Simulation summary

melt-quenched amorphous InGaZnO$_{4}$ (quench rate 3 K/ps), O atom (bonded to 2 In, 1 Ga and 1 Zn; to 1 In, 1 Ga and 1 Zn without the defect; 2.43 Å from the defect) at an O vacancy holding one H (charge -1; as H on metal; the missing O was bonded to 3 Ga; nearest metals Ga at 1.7 Å, Ga at 2.0 Å, Ga at 2.2 Å, Ga at 3.0 Å and Zn at 3.3 Å) by HSE06 on r²SCAN geometries (remark: such values missed their lab check; a learned potential made the glass; metals trap two of the electrons, and in HSE06 such forms are almost never as stable as charge +1) => quadrupole coupling C_Q of ¹⁷O 2.69 MHz
amorphous In-Ga-Zn oxide (In:Ga:Zn = 1:4:1), O atom (bonded to 1 In and 2 Ga; 3.33 Å from the defect) at interstitial H (charge +1; as a hydroxyl; nearest metals Zn at 2.5 Å, Ga at 2.6 Å, In at 2.6 Å, Ga at 2.8 Å and Ga at 2.8 Å) by LAK on r²SCAN geometries (remark: such values missed their lab check; a learned potential made the glass; includes a lasting rearrangement of the glass) => quadrupole coupling C_Q of ¹⁷O 4.32 MHz
amorphous In-Ga oxide (In:Ga = 1:2), O atom (bonded to 3 Ga; 2.99 Å from the defect) at an O vacancy with one H 4.3 Å away (charge +1; as H on metal; the missing O was bonded to 1 In and 2 Ga; the metals nearest to the vacant site are Ga at 1.9 Å, In at 2.0 Å, Ga at 2.3 Å, In at 2.9 Å and Ga at 3.5 Å) by r2SCAN (remark: such values missed their lab check; a learned potential made the glass) => quadrupole coupling C_Q of ¹⁷O 5.18 MHz, field-gradient asymmetry η 0.45
amorphous multicomponent oxide with In, Ga and Zn cations in a mole ratio of 2:3:1, O atom (bonded to 1 In, 2 Ga and 1 Zn; to 1 In and 2 Ga without the defect; 3.69 Å from the defect) at interstitial H (charge -1; as a hydroxyl; nearest metals Ga at 2.5 Å, In at 2.7 Å, In at 2.8 Å, In at 3.0 Å and Ga at 3.0 Å) by HSE06 on r²SCAN geometries (remark: such values missed their lab check; a learned potential made the glass; it may ionize in a larger cell; metals trap two of the electrons, and in HSE06 such forms are almost never as stable as charge +1) => quadrupole coupling C_Q of ¹⁷O 2.19 MHz
amorphous In-Zn oxide (In:Zn = 5:1), O atom (bonded to 4 In; 2.62 Å from the defect) at interstitial H (charge -1; as H on metal; nearest metals In at 1.9 Å, In at 2.0 Å, In at 2.8 Å, Zn at 3.0 Å and In at 3.2 Å) by LAK on r²SCAN geometries (remark: such values missed their lab check; a learned potential made the glass; usually not the lowest form at this charge; includes a lasting rearrangement of the glass) => quadrupole coupling C_Q of ¹⁷O 2.53 MHz
amorphous In-Ga oxide (In:Ga = 2:1), O atom (bonded to 4 In; 3.88 Å from the defect) at interstitial H (charge +1; as a hydroxyl; nearest metals Ga at 2.3 Å, In at 2.4 Å, Ga at 2.6 Å, In at 3.0 Å and In at 3.4 Å) by r2SCAN (remark: such values missed their lab check; a learned potential made the glass) => quadrupole coupling C_Q of ¹⁷O 2.25 MHz, field-gradient asymmetry η 0.69
amorphous In-Ga mixed oxide with a molar In-to-Ga ratio of 1:5, O atom (bonded to 3 Ga at 1.82 to 1.92 Å), non-defective cell, melt-quench realization 6 by r2SCAN (remark: such values missed their lab check; a learned potential made the glass) => quadrupole coupling C_Q of ¹⁷O 4.06 MHz, field-gradient asymmetry η 0.38
amorphous multicomponent oxide with In, Ga and Zn cations in a mole ratio of 3:2:1, O atom (bonded to 3 In and 1 Ga; 3.48 Å from the defect) at an O vacancy (charge +2; the missing O was bonded to 3 In; nearest metals In at 2.0 Å, In at 2.3 Å, In at 2.4 Å, Ga at 3.1 Å and Ga at 3.4 Å) by r2SCAN (remark: such values missed their lab check; a learned potential made the glass) => quadrupole coupling C_Q of ¹⁷O -2.41 MHz, field-gradient asymmetry η 0.80
amorphous Ga-Zn oxide (Ga:Zn = 2:1), O atom (bonded to 1 Ga and 2 Zn at 1.84 to 1.93 Å), defect-free, quenched sample 8 by r2SCAN (remark: such values missed their lab check; a learned potential made the glass) => quadrupole coupling C_Q of ¹⁷O 4.99 MHz, field-gradient asymmetry η 0.45
amorphous Ga-Zn mixed oxide with a molar Ga-to-Zn ratio of 1:1, O atom (bonded to 2 Ga and 2 Zn; to 2 Ga and 1 Zn without the defect; 3.06 Å from the defect) at interstitial H (charge +1; as a hydroxyl; nearest metals Ga at 2.4 Å, Zn at 2.7 Å, Ga at 2.8 Å, Zn at 2.8 Å and Ga at 3.4 Å) by LAK on r²SCAN geometries (remark: such values missed their lab check; a learned potential made the glass) => quadrupole coupling C_Q of ¹⁷O 2.14 MHz
amorphous In-Ga mixed oxide with a molar In-to-Ga ratio of 1:1, O atom (bonded to 1 In and 2 Ga at 1.85 to 2.14 Å), non-defective cell, melt-quench realization 5 by HSE06 on r²SCAN geometries (remark: such values missed their lab check; a learned potential made the glass) => quadrupole coupling C_Q of ¹⁷O -5.70 MHz
amorphous multicomponent oxide with In, Ga and Zn cations in a mole ratio of 1:2:1, O atom (neighbours Ga at 1.86 Å (which has 4 O), Zn at 1.96 Å (4 O), Ga at 2.02 Å (5 O), In at 2.46 Å (5 O); 2.75 Å from the defect) at an O vacancy holding one H (charge -1; as H on metal; the missing O was bonded to 1 In and 2 Ga; nearest metals Ga at 1.9 Å, In at 2.0 Å, Ga at 2.5 Å, Zn at 2.7 Å and In at 3.1 Å) by HSE06 on r²SCAN geometries (remark: such values missed their lab check; a learned potential made the glass; metals trap two of the electrons, and in HSE06 such forms are almost never as stable as charge +1; includes a lasting rearrangement of the glass) => quadrupole coupling C_Q of ¹⁷O 2.55 MHz, field-gradient asymmetry η 0.68
amorphous Ga-Zn mixed oxide with a molar Ga-to-Zn ratio of 1:2, O atom (bonded to 1 Ga and 3 Zn; 2.46 Å from the defect) at an O vacancy holding two H (charge +2; as one H on metal and a hydroxyl; the missing O was bonded to 2 Ga and 1 Zn; nearest metals Ga at 1.9 Å, Ga at 1.9 Å, Ga at 2.9 Å, Zn at 3.0 Å and Zn at 3.3 Å) by LAK on r²SCAN geometries (remark: such values missed their lab check; a learned potential made the glass) => quadrupole coupling C_Q of ¹⁷O 2.88 MHz
glassy Ga$_{2}$O$_{3}$, O atom (bonded to 3 Ga; 3.62 Å from the defect) at interstitial H (charge -1; as a hydroxyl; nearest metals Ga at 2.4 Å, Ga at 2.4 Å, Ga at 2.9 Å, Ga at 3.3 Å and Ga at 3.4 Å) by r2SCAN (remark: such values missed their lab check; a learned potential made the glass; metals trap two of the electrons; includes a lasting rearrangement of the glass) => quadrupole coupling C_Q of ¹⁷O 5.63 MHz, field-gradient asymmetry η 0.54
amorphous multicomponent oxide with In, Ga and Zn cations in a mole ratio of 5:1:3, O atom (bonded to 4 In; 3.28 Å from the defect) at interstitial H (charge +1; as a hydroxyl; nearest metals Ga at 2.5 Å, In at 2.6 Å, In at 2.6 Å, In at 2.9 Å and In at 3.1 Å) by HSE06 on r²SCAN geometries (remark: such values missed their lab check; a learned potential made the glass) => quadrupole coupling C_Q of ¹⁷O 2.39 MHz
amorphous In-Zn oxide (In:Zn = 2:1), O atom (bonded to 3 In; 3.07 Å from the defect) at an O vacancy (charge +2; the missing O was bonded to 3 In and 1 Zn; nearest metals Zn at 2.1 Å, In at 2.4 Å, In at 2.5 Å, In at 3.0 Å and Zn at 3.7 Å) by LAK on r²SCAN geometries (remark: such values missed their lab check; a learned potential made the glass; includes a lasting rearrangement of the glass) => quadrupole coupling C_Q of ¹⁷O 3.62 MHz